First-principles data

When wurtzite AlN with Sc on 16.7% of the cation sites ((0001) film at -2% biaxial strain, one quasi-random Al40Sc8N48 cell, single domain) is calculated with DFT (PBEsol) (remark: not checked against measurements), the elastic constant C11 is 354 GPa, the elastic constant C12 is 163 GPa, the elastic constant C13 is 128 GPa, the elastic constant C33 is 317 GPa and the elastic constant C44 is 89 GPa. We ran DFT-LDA on B-substituted wurtzite AlN (16.7% cation-site substitution) ((0001) film at +2% biaxial strain, one quasi-random Al40B8N48 cell, single domain) (remark: not checked against measurements) and found that its elastic constant C11 is 385 GPa, its elastic constant C12 is 122 GPa, its elastic constant C13 is 122 GPa, its elastic constant C33 is 342 GPa and its elastic constant C44 is 132 GPa. When In- and Nb-codoped o-ZrO2 (Pca2₁), In at 12.5% and Nb at 12.5% of the cation sublattice (stress-free, one quasi-random Zr24In4Nb4O64 cell, single domain, axis 1 the long one and 3 along the polarization as counted from fluorite) is calculated with r²SCAN+rVV10 (remark: not checked against measurements), the elastic constant C11 is 307 GPa, the elastic constant C22 is 363 GPa, the elastic constant C33 is 353 GPa, the elastic constant C23 is 119 GPa, the elastic constant C13 is 84 GPa and the elastic constant C12 is 119 GPa. When wurtzite Al0.67Sc0.33N co-doped with Zn (2.08% of cation sites) and Ti (2.08% of cation sites) (stress-free, one quasi-random Al30Sc16TiZnN48 cell, single domain) is calculated with r²SCAN+rVV10 (remark: not checked against measurements), the elastic constant C11 is 308 GPa, the elastic constant C12 is 152 GPa, the elastic constant C13 is 134 GPa, the elastic constant C33 is 200 GPa and the elastic constant C44 is 101 GPa. When wurtzite GaN with Li on 4.17% of the cation sites and Si on 8.33% of the cation sites (stress-free, one quasi-random Ga42Si4Li2N48 cell, single domain) is calculated with DFT (PBEsol) (remark: not checked against measurements), the elastic constant C11 is 334 GPa, the elastic constant C12 is 122 GPa, the elastic constant C13 is 91 GPa, the elastic constant C33 is 373 GPa and the elastic constant C44 is 91 GPa. When wurtzite AlN with O on 6.25% of the anion sites and compensating vacancies on 2.08% of the cation sites (stress-free, Al47N45O3 cell, single domain) is calculated with HSE06 hybrid DFT (remark: not checked against measurements), the elastic constant C11 is 389 GPa, the elastic constant C12 is 135 GPa, the elastic constant C13 is 107 GPa, the elastic constant C33 is 361 GPa and the elastic constant C44 is 118 GPa. We ran r2SCAN meta-GGA on La-substituted wurtzite AlN (8.33% cation-site substitution) ((0001) film at +2% biaxial strain, one quasi-random Al44La4N48 cell, single domain) (remark: not checked against measurements) and found that its elastic constant C11 is 306 GPa, its elastic constant C12 is 108 GPa, its elastic constant C13 is 102 GPa, its elastic constant C33 is 293 GPa and its elastic constant C44 is 105 GPa. When wurtzite GaN co-doped with Ca (4.17% of cation sites) and Hf (4.17% of cation sites) (stress-free, one quasi-random Ga44Ca2Hf2N48 cell, single domain) is calculated with DFT-LDA (remark: not checked against measurements), the elastic constant C11 is 331 GPa, the elastic constant C12 is 138 GPa, the elastic constant C13 is 110 GPa, the elastic constant C33 is 346 GPa and the elastic constant C44 is 86 GPa. When wurtzite Al0.75Sc0.25N with substitutional Mg on 18.8% of cations, charge-compensated by N vacancies on 6.25% of the N sublattice (stress-free, one quasi-random Al27Sc12Mg9N45 cell, single domain) is calculated with r²SCAN+rVV10 (remark: not checked against measurements), the elastic constant C11 is 255 GPa, the elastic constant C12 is 133 GPa, the elastic constant C13 is 113 GPa, the elastic constant C33 is 77 GPa and the elastic constant C44 is 98 GPa. We ran DFT (PBEsol) on Ga-substituted wurtzite Al0.67Sc0.33N (8.33% cation-site substitution) ((0001) film at -3% biaxial strain, one quasi-random Al28Sc16Ga4N48 cell, single domain) (remark: not checked against measurements) and found that its elastic constant C11 is 315 GPa, its elastic constant C12 is 165 GPa, its elastic constant C13 is 136 GPa, its elastic constant C33 is 274 GPa and its elastic constant C44 is 70 GPa. We ran DFT (PBEsol) on wurtzite AlN carrying Si on the cation sublattice at 4.17% site occupancy and C on the anion sublattice at 4.17% site occupancy (stress-free, one quasi-random Al46Si2C2N46 cell, single domain) (remark: not checked against measurements) and found that its elastic constant C11 is 379 GPa, its elastic constant C12 is 135 GPa, its elastic constant C13 is 106 GPa, its elastic constant C33 is 354 GPa and its elastic constant C44 is 112 GPa. We ran DFT (PBEsol) on wurtzite ZnO with Mg on 50% of the cation sites ((0001) film at -3% biaxial strain, one quasi-random Zn24Mg24O48 cell, single domain) (remark: not checked against measurements) and found that its elastic constant C11 is 207 GPa, its elastic constant C12 is 125 GPa, its elastic constant C13 is 106 GPa, its elastic constant C33 is 241 GPa and its elastic constant C44 is 34 GPa.